First-principles data

PBEsol (partly with r2SCAN force constants) + T-matrix and Boltzmann transport predicts that Ge_As in zincblende InAs (F-43m) (defects of charge -1 at 1 × 10²⁰ cm⁻³, no scattering by free electrons or holes) (remark: the same calculation in r2SCAN missed its lab check on dopants that give free carriers; the defect's scattering is probably a little low; the change in the bonds probably reaches beyond the atoms calculated; the host's gap nearly or wholly closes in this functional) has a suppression of the phonon thermal conductivity at 300 K of 12 % and an increase in thermal resistivity at 300 K of 6.6 m K/kW.
PBEsol on r2SCAN+rVV10 geometries gives tetragonal (P4mm) KNbO₃(001) sandwiched between SrO-terminated SrNbO₃(001) electrodes under short-circuit conditions (NbO₂-terminated film of 17 cation planes, cubic perovskite SrNbO₃ electrodes coherently strained to the film, sharp interfaces, monodomain) (remark: the same calculation in r2SCAN+rVV10 missed its lab check; sensitive to the k-mesh; carriers spilled into the film in r2SCAN+rVV10, so barriers and fields reflect a pinned band edge, not the interface; rough, as the potential in the film isn't linear; includes any change in the interface's bonding) a ferroelectric modulation of the electron barrier height (polarisation away from minus towards the electrode) of -0.10 eV.
ωB97M-V/C-PCM//B3LYP-D4 predicts that the aqueous cleavage of the Nb-O bond of NbO(OH)2-ONbO(OH)2 (a cluster model of Nb2O5) by OH⁻ (3 further explicit waters, etchant at 1 mol/L, hydrolysis) (remark: this method missed its lab check; includes the metal's uptake of water; the metal may hold too few waters; forms with a further bridge, which can be much lower, were left out) has a Gibbs energy change ΔG for forming the prereaction complex from the separated reactants at 25 °C of -120.1 kJ mol⁻¹, a G(TS) − ΣG(isolated reactants) for Nb–O bond cleavage at 25 °C of -49.3 kJ mol⁻¹ and a G(product complex) − G(separated reactants) at 25 °C of -43.8 kJ mol⁻¹.
optB86b-vdW predicts that a 5-layer stack of H-MoTe2 in AbA BcB AbA BcB AbA stacking (sites lettered from the bottom, anions in capitals) (remark: not checked against measurements) has a valence band maximum with respect to the top-surface vacuum level of -4.928 eV and a CBM energy referenced to the top-surface vacuum level of -4.084 eV.
transition-state theory on optB88-vdW//r2SCAN+rVV10 predicts that MoO2Cl2 adsorbed on a full inhibitor layer of (dimethylamino)trimethylsilane (bound by SiMe3(NMe2) + H* → SiC3H9* + C2H7N; 2.7 per nm²), less one molecule per cell, on a-MoO₃ surface (4.1 OH nm⁻²) representing the native oxide of molybdenum (lateral cell area 1.46 nm², under 10 Pa of gas) (remark: not checked against measurements; one patch of a glass that a learned potential made; with estimated vibrations) has a log10(θ) at adsorption-desorption equilibrium for the intact molecule, 400 °C, reactions ignored of -6.4.
r2SCAN-D4/SMD//B3LYP-D4 with no outer waters gives [Pd(H₂O)₄]²⁺ + C₂H₃O₂⁻ = [Pd(C₂H₃O₂)(H₂O)₃]⁺ + H₂O (aqueous) (ligand, in any protonation state: acetate) (remark: the same calculation in ωB97M-V/SMD missed its lab check; the method's mean absolute error on like measurements is 8.8 log units) a log K for binding at 25 °C of 17.5.
rev-vdW-DF2 predicts that the Si-terminated NiSi₂(111) slab with B substituted at one Si site 1.4 Å below the surface (remark: this method missed its lab check on pure metals) has a ΔE for host + BH₃(g) → host with B in place of one Si + 3/2 H₂(g) + Si(s) of 0.46 eV and a segregation energy ΔE_seg referenced to a like site 4.6 Å beneath the surface (negative values favour this site) of 0.03 eV.
r2SCAN ΔSCF on r2SCAN+rVV10 geometries predicts that a C atom (bonded to 2 C and Si) of intact adsorbed SiPh(OMe)3 on monoclinic HfO₂(-111) hydroxylated to 2.3 bridged and 2.3 terminal OH groups/nm² (surface coverage 0.76 nm⁻²) (remark: not checked against measurements) has a core-level C 1s binding-energy shift (relative to C bonded to 2 C and Si in gaseous SiPh(OMe)3) of -0.88 eV, an initial-state part of the C 1s shift (relative to C bonded to 2 C and Si in gaseous SiPh(OMe)3) of 0.13 eV and a final-state (screening) part of the C 1s shift (relative to C bonded to 2 C and Si in gaseous SiPh(OMe)3) of -1.01 eV.
rev-vdW-DF2//r2SCAN+rVV10 gives an inhibitor layer of butanoic acid (bound by nPrCOOH → C4H7O2* + ½ H2) on bare Cu(111) (1.48 nm² cell) (remark: r2SCAN+rVV10 missed its lab check on layers' densities and losses) a stepwise reaction energy per added molecule for a coverage increase from 4 to 4.7 molecules/nm² of -0.97 eV, a stepwise reaction energy per added molecule for a coverage increase from 4.7 to 5.4 molecules/nm² of -0.68 eV, a stepwise reaction energy per added molecule for a coverage increase from 5.4 to 6.1 molecules/nm² of 0.12 eV and a stepwise reaction energy per added molecule for a coverage increase from 6.1 to 6.7 molecules/nm² of 0.99 eV.
r2SCAN+rVV10 gives indium cluster (n = 2) on a monolayer WSe₂ support (lowest-energy flat-lying configuration) a shortest In-In internuclear distance in the cluster of 3.12 Å, a d_min to surface Se of 2.89 Å, an overall charge state of the cluster from Bader charge analysis of 0.40 e, a sum of the Hirshfeld spin moments of the cluster atoms of 0.0 μ_B and an adhesion energy relative to the free cluster frozen in its supported geometry (positive = bound) of 1.02 eV.
r2SCAN-D4/SMD//B3LYP-D4 with 12 explicit outer waters gives Cl⁻ coordination to the [GaCl₂(H₂O)₄]⁺ cation in water, giving neutral [GaCl₃(H₂O)] with loss of 3 H₂O (remark: the same calculation in ωB97M-V/SMD missed its lab check; the method's mean absolute error on like measurements is 1.9 log units) a log K for binding at 25 °C of -2.3.
HSE06 on r2SCAN geometries predicts that an interstitial Zn atom in amorphous hydrogenated silicon nitride, a-SiN:H, containing 20 at.% H (charge state q = 0, arithmetic mean over cells) (remark: not checked against measurements; the glass is a bond-switching model; a lower path may be missing; the guest binds to a flaw of the glass in some cells) has a ΔE‡ for 10 Å migration from the lowest-energy site of 2.38 eV.
harmonic transition-state theory on r2SCAN+rVV10//rev-vdW-DF2 gives SiCl(a) + H(a) → HCl(a) + Si(a) on Ru(0001) (remark: the same calculation in rev-vdW-DF2 missed its lab check on barriers; probably too high; only an estimate, as no saddle converged) a log10 k_fwd (s⁻¹ per site, unit coverages) at 200 °C of -9.2, a log10 k_fwd (s⁻¹ per site, unit coverages) at 300 °C of -4.9, a log10 k_fwd (s⁻¹ per site, unit coverages) at 400 °C of -1.9 and a log10 of the reverse rate constant in s⁻¹ at 300 °C, per site at unit coverages of 9.6.
PBE0-D3(BJ) gives the gas-phase reaction SnMe3(OSiH3) → SnMe3 + OSiH3 (remark: not checked against measurements) a BDE_298 of 409.0 kJ mol⁻¹ and a ΔS(298 K, 1 bar) for the reaction of 150 J/(mol K).
r2SCAN+rVV10 predicts that polar Pca2₁ HfO₂ containing Co on 9.38% of cation sites together with compensating O-site vacancies on 4.69% of O sites (unstressed, disorder represented by a single Hf₂₉Co₃O₆₁ quasirandom cell) has an average effective coordination number of Co of 5.2, a mean interatomic distance from Co to its bonded neighbors of 2.098 Å, an average effective coordination number of Hf of 6.5, a mean interatomic distance from Hf to its bonded neighbors of 2.119 Å, an average effective coordination number of O of 3.4 and a mean interatomic distance from O to its bonded neighbors of 2.118 Å.
rev-vdW-DF2//r2SCAN+rVV10 predicts that the reaction Hf* + 4 F* + 4 Hhfac(g) → Hf vacancy + Hf(hfac)4(g) + 4 HF(g) at a top Hf atom (originally bonded to 6 F) on HfF₄(100) (cell area 1.52 nm²) (remark: r2SCAN+rVV10 missed its lab check on which materials etch) has a ΔE_overall per atom removed of 2.39 eV.
HISS gives the (B_Si + Zn_Si) complex in c-Si (total magnetization (μB): 1 for q = 0, 0 for q = -1) (remark: the spin is unsure; such values missed their lab check) a Franck–Condon energy E_FC in final charge state 0, from the ground-state geometry of initial charge state -1 of 0.15 eV, an electron–phonon coupling strength (Huang–Rhys factor) in charge state 0, from the geometry of charge state -1 of 5.9, an effective vibrational energy ħΩ of the charge 0 state along the 0/-1 configuration coordinate of 25 meV, a Franck–Condon energy E_FC in final charge state -1, from the ground-state geometry of initial charge state 0 of 0.19 eV, an electron–phonon coupling strength (Huang–Rhys factor) in charge state -1, from the geometry of charge state 0 of 6.2 and an effective vibrational energy ħΩ of the charge -1 state along the 0/-1 configuration coordinate of 30 meV.
PBE0-D3(BJ)//ωB97X-D3(BJ) predicts that the gas-phase dissociative electron attachment e⁻ + RhCp(CO)(SMe2) → RhCp(SMe2)⁻ + CO (remark: not checked against measurements) has a reaction threshold energy from thermochemistry at 0 K of 1.83 eV.
r2SCAN meta-GGA predicts that V_O–2H complex near the interface of a-HfO₂ on a-InGa₃Zn₂O₈ (0.1 angstroms inside the HfO₂ (amorphous) from interface 2) (remark: one site in one model; the defect moves or rebonds away from this site; a lower structure may be missing; the passivant doesn't stay bonded at the defect; includes a wider rearrangement of the stack; not checked against measurements) has a binding energy of 2 H atoms relative to separate interstitials 3.8 Å into amorphous HfO₂ (positive if bound), Fermi level at the amorphous InGa₃Zn₂O₈ valence-band edge of -0.83 eV, a binding energy of 2 H atoms relative to separate interstitials 3.8 Å into amorphous HfO₂ (positive if bound), Fermi level in the middle of the amorphous InGa₃Zn₂O₈ band gap of -0.83 eV and an E_B (bound if positive) relative to 2 separate interstitial H atoms at 3.8 Å in a-HfO₂, for E_F = E_CBM(a-InGa₃Zn₂O₈) of -0.83 eV.
HISS gives O-site vacancy in amorphous quaternary In–Ga–Zn–O, In:Ga:Zn = 1:4:1 (mean of the values at the individual sites) (remark: a learned potential made the glass; leaves out levels buried in the valence band, so may be too shallow; some of its traps are shallow in r2SCAN, and may ionise in a larger cell) an ε_def − E_CBM (occupied Kohn-Sham level), q = 0 of -2.57 eV.
LAK ΔSCF on r2SCAN geometries predicts that an O atom (of a hydroxyl; neighbours In at 2.11 Å (which has 4 O), In at 2.13 Å (5 O); H at 0.964 Å; 0.96 Å from the defect) at an O vacancy holding two H (charge +2; as one H on metal and a hydroxyl; the missing O was bonded to 2 In and 2 Zn; nearest metals In at 2.0 Å, In at 2.2 Å, Zn at 2.2 Å, Zn at 2.3 Å and Ga at 3.4 Å) in low-density a-InGaZnO₄ model with ρ = 5.24 g·cm⁻³ (remark: a learned potential made the glass; without the cell's charged background, about 0.2 eV higher per unit of positive charge) has an O 1s core-level shift (CLS) from the mean O binding energy in the pristine film of 1.61 eV.
scalar-relativistic CCSD(T) predicts that an isolated neutral Ne–Tl atom pair (lowest-lying state found, measured from the free-atom dissociation limit) (remark: not checked against measurements; lacks spin-orbit coupling, which matters here) has a V(r = 1.5 Å) of 12.53 eV, a V(r = 1.6 Å) of 8.347 eV, a V(r = 1.8 Å) of 3.812 eV, a V(r = 2 Å) of 1.790 eV, a V(r = 2.2 Å) of 0.850 eV and a V(r = 2.4 Å) of 0.400 eV.
optB88-vdW//rev-vdW-DF2 predicts that ligand dissociation Ni(CH₃CH(CH₂)NC(CH₃)NCH(CH₃)CH₃)* → Ni* + CH₃CH(CH₂)NC(CH₃)NCH(CH₃)CH₃* on the mixed Al/Ni-terminated (110) face of NiAl (remark: this method puts whole depositions too far uphill) has a ΔE of reaction with adsorbates at infinite separation of 0.17 eV.
r2SCAN meta-GGA gives a freestanding 0.75 nm thick membrane with (101) surface orientation, made of CuAl₂ (I4/mcm) (12 atomic layers thick, terminated on each side by Al 0.34 Å above the next Cu plane before relaxation, current in the [1-1-1] direction at 300 K) (remark: not checked against measurements) a Sharvin conductance per width G_Sh/W at a Fermi-level offset of -0.2 eV of 6.62 G₀/nm, a Sharvin conductance per width G_Sh/W at a Fermi-level offset of -0.1 eV of 6.25 G₀/nm, a Sharvin conductance per width G_Sh/W at a Fermi-level offset of +0.1 eV of 6.91 G₀/nm and a Sharvin conductance per width G_Sh/W at a Fermi-level offset of +0.2 eV of 7.51 G₀/nm.
HSE06 hybrid DFT predicts that Mo_S adjacent to V_S in the same S plane, free-standing 2H-MoS₂ single layer (remark: may be a broken-symmetry spin state; such sites, shapes and spins missed their lab check) has a μ_spin, net, at charge -1 of 1 μ_B.
transition-state theory on r2SCAN+rVV10 predicts that one H2 molecule in carbon-doped oxide (SiCOH) with two CH3 for every three Si (amorphous Si₂₇C₁₈O₄₅H₅₄ model) (remark: not checked against measurements; the glass is a bond-switching model; uncertain by an order of magnitude or more; a real film may be far more permeable; in some cells the top is approximate, as no saddle converged) has a base-10 logarithm of the dilute-gas permeability P in mol/(m s Pa) at 25 °C, median across 5 cells of -14.5, a base-10 logarithm of the dilute-gas permeability P in mol/(m s Pa) at 200 °C, median across 5 cells of -13.8 and a base-10 logarithm of the dilute-gas permeability P in mol/(m s Pa) at 400 °C, median across 5 cells of -13.3.
detailed balance with unit sticking on r2SCAN+rVV10//rev-vdW-DF2 gives TiBr₄/TiSi(210) (Si termination, lattice parameters b < c < a) (remark: the same calculation in rev-vdW-DF2 missed its lab check on binding energies) a log10 k_des (s⁻¹) at 200 °C of -8.5, a log10 k_des (s⁻¹) at 300 °C of -4.0 and a log10 k_des (s⁻¹) at 400 °C of -0.9.
r2SCAN-D4/SMD//B3LYP-D4 predicts that the splitting of Si(OSiH₃)₃-OH (SiO₂ model cluster) at the Si–O bond by H₂O₂ (its O–O bond remaining unbroken) under aqueous conditions (associative pathway, 3 additional explicit waters, etchant concentration 1 mol/L) (remark: this method missed its lab check) has a Gibbs energy change ΔG for forming the prereaction complex from the separated reactants at 25 °C of 17.6 kJ mol⁻¹, a relative Gibbs free energy of TS1 (Si-O bond forming and 3 H transfers, 25 °C, separated reactants set to zero) of 69.2 kJ mol⁻¹, a ΔG(separated reactants → intermediate adduct) at 25 °C of 61.6 kJ mol⁻¹, a Gibbs energy at 25 °C of the second transition state, where the silicon–oxygen bond breaks, referenced to infinitely separated reactants of 74.5 kJ mol⁻¹ and a G(product complex) − G(separated reactants) at 25 °C of 35.0 kJ mol⁻¹.
r2SCAN-D4//ωB97X-D3(BJ) gives the gas-phase dissociative electron attachment e⁻ + EtCOOH → CH3CH2CO2⁻ + H (parent molecule: propionic acid) (remark: not checked against measurements) a reaction threshold energy from thermochemistry at 0 K of 1.35 eV.
RPBE ΔSCF on r2SCAN+rVV10 geometries predicts that a surface Co atom (bonded to 9 Co, and to C of the adsorbate; level with the adsorbate-free surface's top heavy atom) beside reacted thiophene (rearranged) on bare Co(0001) surface (surface coverage 1.19 nm⁻²) (remark: its lab check passed, but had no case like this; other products may be lower; about the mean of a spin-split line) has a binding energy offset of the cobalt 2p3/2 photoemission peak from the substrate's own peak of -0.03 eV.
r2SCAN+rVV10 gives BaTiO₃ perovskite (R3m film in (001) orientation, strained 0% along both in-plane directions) (remark: not checked against measurements) an effective CN of Ti atoms of 5.2, a Δr_max(Ti) from the ideal site of 0.18 Å and a Δr_max(O) from the ideal site of 0.03 Å.
r2SCAN+rVV10 predicts that a C atom (bonded to 3 C; the lower in binding energy of 2 such) of gaseous 2,4-dimethyl-1,3-pentadiene (Hdmpd) (isolated molecule) has a shortest C–C bond length of 1.34 Å and a longest C–C bond length of 1.50 Å.